Computed values

PBEsol gives GaAlO3 in R32 (biaxial ε_∥ = +1%, (0001) plane) a lattice constant a of 4.945 Å, a lattice constant c of 13.15 Å, a density of 5.177 g/cm³, a mean distance to the nearest neighbour of 1.909 Å, a shortest distance from Al to its first shell of neighbours of 1.885 Å and a longest distance from Al to its first shell of neighbours of 1.991 Å.
PBE predicts that GeSi2N4 in Pm (+1% biaxial strain in the (001) plane) has a lattice constant a of 7.863 Å, a lattice constant b of 3.014 Å, a lattice constant c of 7.792 Å, a density of 3.842 g/cm³, a mean distance to the nearest neighbour of 1.762 Å and a shortest distance from Si to its first shell of neighbours of 1.733 Å.
PBEsol gives AuCuSn2 in Pmma a lattice constant a of 5.355 Å, a lattice constant b of 4.210 Å, a lattice constant c of 7.298 Å, a density of 10.05 g/cm³ and a mean distance to the nearest neighbour of 2.677 Å.
PBEsol predicts that Ge11Si in Cm (biaxial ε_∥ = +1%, (010) plane) has a lattice constant a of 17.56 Å, a lattice constant b of 3.996 Å, a lattice constant c of 8.105 Å, a density of 4.962 g/cm³, a mean distance to the nearest neighbour of 2.455 Å and a shortest distance from Si to its first shell of neighbours of 2.432 Å.